Calculated properties

[r2SCAN+D3(BJ)] SrGeF (space group R-3m), applied [1-100]–[11-20] shear of +6.75%: calculated minimum direct band gap = 0.589 eV
[MS-B86bl] HfPt2Se5Te (space group P3m1): density of states within about 0.2 eV of the Fermi energy = 0.123 states/eV per atom
[r2SCAN] Nb4Re (space group I4/m): density of states within about 0.2 eV of the Fermi energy = 0.810 states/eV per atom
[WC] MnRh2In (space group P4/mmm): net magnetic moment μ = 1.09 μB per atom